DFT results

Crystal & Case & Functional & Remark & Result \\
\hline
the reaction AlF3* → AlF2* + F* on Al-terminated Al3Ti(110) & - & optB88-vdW//rev-vdW-DF2 & the same calculation in rev-vdW-DF2 missed its lab check & transition-state energy relative to the adsorbed reactant 0.69 eV; transition-state energy relative to the gas-phase reactant -1.48 eV \\
SiFCH$_{3}$* → CH$_{3}$* + SiF* on Ru(0001) & - & optB88-vdW//rev-vdW-DF2 & the same calculation in rev-vdW-DF2 missed its lab check & transition-state energy relative to the adsorbed reactant 0.33 eV \\
the reaction SiBr3I* → SiBr3* + I* on Si-terminated tetragonal MoSi2(112) & - & rev-vdW-DF2 & this method missed its lab check; an adsorbate has partly split & transition-state energy relative to the adsorbed reactant 0.47 eV \\
bond scission of adsorbed CHC(CH)NCH that gives CHCCH* and HCN* on the Si-terminated (111) surface of CoSi$_{2}$ & - & r2SCAN+rVV10//rev-vdW-DF2 & the same calculation in rev-vdW-DF2 missed its lab check & transition-state energy relative to the adsorbed reactant 0.84 eV \\
elementary step cyclo[CH(CH$_{2}$CH$_{3}$)CH$_{2}$CH$_{2}$CH$_{2}$CH$_{2}$]_ads → cyclo[C(CH$_{2}$CH$_{3}$)CH$_{2}$CH$_{2}$CH$_{2}$CH$_{2}$]_ads + H_ads at the Si-terminated NiSi$_{2}$(111) surface & - & RPBE//rev-vdW-DF2 & the reactant is unbound in this method, so this means little & transition-state energy relative to the adsorbed reactant 1.93 eV \\
decomposition of surface-bound CCHCHCHCCHCH$_{2}$CO to surface-bound CCHCHCHCCCH$_{2}$CO and hydrogen adatom on Rh(211) & - & RPBE//rev-vdW-DF2 & - & transition-state energy relative to the adsorbed reactant 0.67 eV \\
NH$_{3}$* → NH$_{2}$* + H* on the Mo/N-terminated β-Mo$_{2}$N(001) surface & - & r2SCAN+rVV10//rev-vdW-DF2 & the same calculation in rev-vdW-DF2 missed its lab check; the program warned about an electronic state & transition-state energy relative to the adsorbed reactant 1.17 eV \\
reaction Ti(N(CH3)2)4* → Ti(CH3NCH2)(N(CH3)2)3* + H* on Si-terminated C54-TiSi2(111) precovered with 17.6 Ti per nm² & in-plane cell area 1.82 nm² & r2SCAN+rVV10//rev-vdW-DF2 & the same calculation in rev-vdW-DF2 missed its lab check on clean surfaces' barriers; the program warned about an electronic state; the barrier may be too high, as the path starts above the reactants' lowest state & transition-state energy relative to the adsorbed reactant 0.43 eV \\
the reaction MoOCl4* → MoOCl3* + Cl* on Mo(321) precovered with 10.8 H per nm² & 1.11 nm² cell & RPBE//rev-vdW-DF2 & it may split as it lands; the top lies below the separated reactants or products & transition-state energy relative to the adsorbed reactant -0.07 eV \\
cyclo[CH(CH$_{2}$CH$_{3}$)CH$_{2}$CH$_{2}$CH$_{2}$CH$_{2}$]* → cyclo[C(CH$_{2}$CH$_{3}$)CH$_{2}$CH$_{2}$CH$_{2}$CH$_{2}$]* + H* on Ir(211) & - & rev-vdW-DF2 & this method missed its lab check & transition-state energy relative to the adsorbed reactant 0.41 eV; transition-state energy relative to the gas-phase reactant -0.58 eV \\
SiClOCH(CH$_{2}$N(CH$_{3}$)$_{2}$)(CH$_{3}$)* → SiOCH(CH$_{2}$N(CH$_{3}$)$_{2}$)(CH$_{3}$)* + Cl* on the Ni-terminated δ-Ni$_{2}$Si(100) surface (b < a < c) & - & r2SCAN+rVV10//rev-vdW-DF2 & the same calculation in rev-vdW-DF2 missed its lab check; the barrier may be far too high, as the path may not begin at the reactant's lowest pose & transition-state energy relative to the adsorbed reactant 0.41 eV \\
reaction Al(acac)* → Al* + acac* on Al/Ni-terminated NiAl(110) & acac: acetylacetonate & rev-vdW-DF2 & this method missed its lab check & transition-state energy relative to the adsorbed reactant 1.69 eV \\
the reaction CNC(CH2)NC* → CH2CNC* + CN* on Co(0001) & - & rev-vdW-DF2 & this method missed its lab check & transition-state energy relative to the adsorbed reactant 1.16 eV \\
dissociation of adsorbed Al(C$_{2}$H$_{5}$)I$_{2}$ into Al(C$_{2}$H$_{5}$)I* and I* on Al-terminated Al$_{3}$Ta(110) & - & RPBE//rev-vdW-DF2 & - & transition-state energy relative to the adsorbed reactant 0.21 eV; transition-state energy relative to the gas-phase reactant -0.91 eV \\
the reaction Co(acac)3* → Co(acac)2* + acac* on Al/Co-terminated CoAl(110) & acac: acetylacetonate & r2SCAN+rVV10//rev-vdW-DF2 & the same calculation in rev-vdW-DF2 missed its lab check; the energy of spin polarization is rev-vdW-DF2's; may be too high, as its change with spin is borrowed; DFT didn't follow the whole path; the slab's lower magnetic state isn't used & transition-state energy relative to the adsorbed reactant 0.67 eV; transition-state energy relative to the gas-phase reactant -2.14 eV \\
reaction Al(CH3)(Cp)* → Al(Cp)* + CH3* on Al-terminated RuAl(100) & - & optB88-vdW//rev-vdW-DF2 & the same calculation in rev-vdW-DF2 missed its lab check; the saddle has no imaginary mode on a rigid slab & transition-state energy relative to the adsorbed reactant 0.50 eV \\
Ta(HCl)(NH)Cl$_{4}$* → Ta(NH)Cl$_{4}$* + HCl* on the N-terminated ε-TaN(10-11) surface & - & RPBE//rev-vdW-DF2 & a lower path, on which other bonds change too, may exist; a reactant or product has no intact minimum; further bonds break past the saddle & transition-state energy relative to the adsorbed reactant 0.69 eV \\
reaction Ni(dmap)2* → Ni(CH3N(CH3)CH2C(CH3)O)(dmap)* + H* on Ni/Si-terminated NiSi(111) & dmap: 1-dimethylamino-2-propoxide & optB88-vdW//rev-vdW-DF2 & the same calculation in rev-vdW-DF2 missed its lab check & transition-state energy relative to the adsorbed reactant 0.95 eV; transition-state energy relative to the gas-phase reactant -1.83 eV \\
decomposition of surface-bound SiH$_{2}$Br$_{2}$ to surface-bound SiH$_{2}$Br and bromine adatom on W(110) & - & r2SCAN+rVV10//rev-vdW-DF2 & the same calculation in rev-vdW-DF2 missed its lab check; it probably has a faster way to split; further bonds break past the saddle & transition-state energy relative to the adsorbed reactant 0.24 eV; transition-state energy relative to the gas-phase reactant -3.07 eV \\
the reaction Al(N(CH3)2)(Me-amd)* → Al(Me-amd)* + N(CH3)2* on Al/Sc-terminated Al3Sc(111) & Me-amd: N,N'-dimethylacetamidinate & rev-vdW-DF2 & this method missed its lab check & transition-state energy relative to the adsorbed reactant 1.14 eV \\
SiF$_{3}$N(CH$_{3}$)$_{2}$* dissociation into N(CH$_{3}$)$_{2}$* and SiF$_{3}$* on the Co/Si-terminated CoSi(100) surface & - & r2SCAN+rVV10//rev-vdW-DF2 & the same calculation in rev-vdW-DF2 missed its lab check; the saddle is mainly another motion than the bond's breaking; the slab's lower magnetic state isn't used & transition-state energy relative to the adsorbed reactant 0.57 eV; transition-state energy relative to the gas-phase reactant -0.52 eV \\
the reaction RuH2* → RuH* + H* on Ru/Si-terminated CsCl-type RuSi(110) & - & rev-vdW-DF2 & this method missed its lab check & transition-state energy relative to the adsorbed reactant 0.51 eV \\
the reaction C2* → 2 C* on Si-terminated HfSi(210) (axes b < c < a) & - & optB88-vdW//rev-vdW-DF2 & the same calculation in rev-vdW-DF2 missed its lab check; the saddle has no imaginary mode on a rigid slab; the surface itself rearranges & transition-state energy relative to the adsorbed reactant 1.54 eV \\
the reaction C2H4* → CH2CH* + H* on Cu(111) & - & r2SCAN+rVV10//rev-vdW-DF2 & the same calculation in rev-vdW-DF2 missed its lab check & transition-state energy relative to the adsorbed reactant 1.32 eV; transition-state energy relative to the gas-phase reactant 0.66 eV \\